First-principles data

At the PET-OMAD-S (machine-learned potential) level, AgGaGeS4 [I-4] (remark: without LO-TO splitting) shows an ω_max(Γ) of 379 1/cm.

At the r2SCAN level, Ga2PtRh3 [P2/m, no. 10] (+3% biaxial strain in the (001) plane) shows a frequency of the lowest Γ-point optical mode (negative values denote imaginary frequencies) of 61.47 1/cm.

At the PBEsol level, Zn2Hg2SeTe3 [P-4m2, no. 115] shows an incompressibility of 48 GPa.

According to AM05, Fe4TiSc [F-43m, no. 216] (remark: doubtful) has an E_form of -0.29 eV/atom.

According to r2SCAN+rVV10, MnCdSe2 [Pmm2, no. 25] (remark: not the ground state) has a harmonic average of the effective mass of holes over crystal directions of 0.239 m0 and a maximum site-projected spin moment of 4.510 μB.

At the PET-OMAD-S (machine-learned potential) level, SnCdPbSe3 [P3m1, no. 156] shows an atomic volume of 25.6 Å³/atom.

According to HSE06, Sc3S2 [R-3m, no. 166] has an electronic DOS in a window of about ±0.2 eV centered on the Fermi energy of 0.567 states/eV per atom, a Hill shear modulus of 56.52 GPa, a Young's modulus E in the Hill approximation of 140.5 GPa, a C11 of 169.9 GPa, a C12 of 34.12 GPa and a C13 of 63.73 GPa.

According to PBEsol, ordered Ta0.5Nb0.5Bi [Pmm2, no. 25] (+2% biaxial strain in the (010) plane) (remark: doubtful: it relaxed to a cell whose proportions differ from the given one's by over 8%) has an atomic volume of 22.6 Å³/atom.

According to LDA, Al2CuRu [Fm-3m, no. 225] has a C44 of 113.8 GPa and a νH of 0.359.

At the rVV10 level, CH2P4 [P1, no. 1] shows an atomic volume of 19.0 Å³/atom.

According to r2SCAN0, BiPTe2I2 [Pm, no. 6] has a calculated bandgap of 1.78 eV.

According to PET-MAD-S 1.6 (machine-learned potential), RhNaRb2I6 [P-3m1, no. 164] has a C44 of 1.45 GPa, an ω_max(Γ) of the simulation cell of 208.1 1/cm, a νH of 0.306, a polycrystalline P-wave velocity of 1.843 km s⁻¹, a speed of sound (shear waves, polycrystal) of 0.974 km s⁻¹ and an elastic Debye temperature θD of 93.89 K.

According to GFN1-xTB (tight binding), ordered In0.2Ga0.8N [R3m, no. 160] has a Hill shear modulus of 47.72 GPa, a Young's modulus E in the Hill approximation of 122.5 GPa, a C11 of 162.6 GPa, a C12 of 60.61 GPa, a C13 of 54.47 GPa and a C33 of 182.0 GPa.

At the PBEsol+DMFT level, Nb4N5 [I4/m, no. 87] (+1.5% uniaxial strain along [100]) shows a largest paramagnetic-state d-shell local moment at long times of 0.041 μB, a largest instantaneous d-shell magnetic moment of 1.553 μB and a quasiparticle mass enhancement factor m*/mb of 1.073.

According to PBEsol, Pt3Pd [I4/mmm, no. 139] (on the lattice of PdCu3) has a frequency of the lowest Γ-point optical mode (negative values denote imaginary frequencies) of 189.4 1/cm, a basal-plane ρe-ph at 300 K of 4.329 μΩ·cm, a 300 K lattice-scattering resistivity along c of 5.775 μΩ·cm, an e-ph coupling constant of 0.302 and a mean free path le of conduction electrons at 300 K of 10.62 nm.

At the BEEF-vdW level, Al2Rh3Y [P6/mmm, no. 191] shows an electronic DOS in a window of about ±0.2 eV centered on the Fermi energy of 0.561 states/eV per atom.